Relaxed structures from a DFT study of the aqueous cleavage of the Si-Si bond of Si(SiH3)(OH)2-SiH3 (a cluster model of silicon) by HF; 6 further explicit waters

They can include metastable forms and fragments. Learned potentials proposed many of the starting structures.

The reactants' complex (1 F, 21 H, 8 O and 3 Si atoms, singlet), relaxed in B3LYP-D4 in a continuum of water:
33
pbc="F F F"
O 0.202 0.458 1.804
Si 1.589 0.568 0.892
O 1.271 0.178 -0.696
Si 2.258 2.817 1.071
Si 3.174 -1.026 1.591
F -1.985 0.239 -3.486
O -3.189 -0.627 0.355
O -2.323 -1.552 -1.987
O -1.932 1.839 0.513
O -0.5 1.79 -1.908
O 0.074 -2.278 -0.966
O -1.003 -1.953 1.55
H -0.239 -0.433 1.828
H 0.659 0.784 -1.2
H 3.515 3.041 0.309
H 2.497 3.184 2.492
H 1.205 3.712 0.52
H 2.621 -2.4 1.45
H 4.414 -0.929 0.775
H 3.532 -0.806 3.017
H -2.147 -0.594 -2.796
H -2.562 -1.146 0.905
H -2.826 0.292 0.395
H -1.432 -1.891 -1.708
H -2.721 -1.189 -1.138
H -1.5 1.929 -0.365
H -1.222 1.469 1.078
H -1.033 1.293 -2.574
H -0.173 2.584 -2.358
H 0.652 -2.973 -1.317
H 0.605 -1.445 -0.964
H -0.59 -2.277 0.714
H -0.891 -2.66 2.204

The products' complex (1 F, 21 H, 8 O and 3 Si atoms, singlet), relaxed in B3LYP-D4 in a continuum of water:
33
pbc="F F F"
O 0.468 -0.265 -0.906
Si -0.63 -1.231 -1.616
O -1.066 -2.499 -0.688
Si -2.41 0.094 -2.349
Si 1.672 2.031 -2.864
F 0.049 -1.947 -2.911
O 1.036 -2.458 2.583
O 2.366 -0.957 0.708
O 2.445 1.611 1.759
O -0.109 1.863 0.695
O -2.154 0.668 2.081
O -1.582 -1.954 1.872
H 1.226 -0.605 -0.314
H 2.682 1.658 -1.847
H -3.431 -0.749 -3.024
H -3.035 0.759 -1.177
H -1.939 1.135 -3.299
H 0.461 2.578 -2.209
H 2.249 3.078 -3.748
H 1.316 0.855 -3.692
H -0.315 2.663 0.187
H 2.411 1.66 2.726
H 0.08 -2.324 2.375
H 1.929 -1.525 1.391
H 2.492 -0.082 1.148
H 1.529 1.82 1.458
H -2.122 0.981 2.998
H 0.053 1.159 0.021
H 1.184 -3.41 2.484
H -1.307 -2.324 0.265
H -1.438 1.165 1.613
H -1.816 -0.991 1.985
H -2.295 -2.456 2.297

An intermediate (1 F, 21 H, 8 O and 3 Si atoms, singlet), relaxed in B3LYP-D4 in a continuum of water:
33
pbc="F F F"
O 0.675 -0.069 -0.051
Si 0.018 1.314 -1.029
O -1.584 0.703 -0.869
Si 1.26 0.663 -2.922
Si 0.696 2.967 0.512
F -0.631 2.657 -2.027
O 0.217 -2.454 -0.562
O -0.2 -0.487 2.543
O -2.619 0.302 1.658
O -0.075 -3.144 1.921
O 3.448 -0.056 0.129
O -2.102 -1.902 -1.568
H 0.469 -1.424 -0.397
H -2.224 1.267 -1.331
H 2.336 1.656 -3.208
H 0.389 0.627 -4.134
H 1.92 -0.669 -2.82
H 1.295 2.442 1.773
H -0.455 3.832 0.904
H 1.713 3.871 -0.1
H -0.083 -2.226 2.293
H -1.122 -0.157 2.374
H 0.112 -2.831 0.38
H 0.116 -0.029 3.336
H 0.427 -0.089 0.904
H -2.292 0.483 0.744
H -2.952 1.153 1.98
H 0.702 -3.575 2.309
H -0.716 -2.394 -0.964
H 2.464 -0.055 0.074
H 3.668 0.799 0.527
H -2.011 -0.947 -1.322
H -2.86 -2.229 -1.059

An intermediate (1 F, 21 H, 8 O and 3 Si atoms, singlet), relaxed in B3LYP-D4 in a continuum of water:
33
pbc="F F F"
O 1.575 -1.251 -0.176
Si 1.101 -0.858 -1.686
O -0.524 -0.645 -1.78
Si 2.308 0.934 -2.585
Si 3.477 0.926 1.196
F 1.311 -2.18 -2.608
O -2.204 -2.75 -1.23
O -1.523 1.422 -0.427
O -3.78 0.312 0.62
O -0.24 -1.166 1.916
O -0.048 1.605 1.845
O -2.551 -1.878 1.166
H 2.267 -0.603 0.271
H -0.919 0.135 -1.293
H 1.866 1.174 -3.985
H 3.764 0.649 -2.582
H 2.041 2.155 -1.784
H 2.622 2.101 1.691
H 4.52 1.763 0.471
H 4.24 0.701 2.493
H -1.699 -3.576 -1.289
H -2.428 -2.299 0.24
H -1.588 -2.042 -1.538
H -1.535 2.255 -0.924
H -0.955 1.584 0.369
H -3.033 0.832 0.23
H -4.079 0.819 1.391
H -0.232 -0.185 2.016
H 0.388 -1.321 1.171
H 0.91 1.794 1.763
H -0.37 2.197 2.543
H -3.082 -1.014 1.008
H -1.599 -1.588 1.486

An intermediate (1 F, 21 H, 8 O and 3 Si atoms, singlet), relaxed in B3LYP-D4 in a continuum of water:
33
pbc="F F F"
O 0.912 -0.121 -0.582
Si 0.146 1.415 -1.519
O -1.172 1.313 -0.434
Si 0.105 0.178 -3.523
Si 1.981 2.736 -0.87
F -0.587 2.771 -2.339
O 1.235 0.074 2.017
O -0.64 -1.873 2.629
O -2.252 -0.984 0.608
O 0.6 -3.902 1.239
O -0.379 -2.389 -0.875
O -0.484 2.231 2.144
H 0.452 -1.012 -0.718
H -1.888 1.923 -0.677
H -1.302 -0.176 -3.867
H 0.896 -1.081 -3.503
H 0.628 1.02 -4.634
H 1.504 4.02 -0.282
H 2.789 3.08 -2.075
H 2.895 2.094 0.113
H 0.204 -3.245 1.859
H -1.332 -1.556 1.998
H 0.634 -0.636 2.342
H -1.066 -1.923 3.498
H 1.067 -0.039 0.416
H -1.922 -0.122 0.254
H -3.219 -0.929 0.603
H 1.558 -3.81 1.355
H 0.732 0.905 2.186
H -1.197 -2.064 -0.438
H 0.02 -3.001 -0.211
H -0.797 1.978 1.248
H -0.122 3.124 2.04
